crystal & space group & system & functional & magnetic moment per atom [μB/atom] \\
\hline
WNb$_2$Cr$_2$N$_5$ & Imm2 & - & HSE06 & 0.45 \\
Y$_2$Co$_4$Si$_3$P & P4mm & +1% strain applied along the [110] axis & r²SCAN & 0.15 \\
Gd$_2$HfN$_2$S$_2$ & I4/mmm & - & r²SCAN & 2.00 \\
Mn3Cu3Se8 & R-3m & spins parallel & HSE06 & 0.58 \\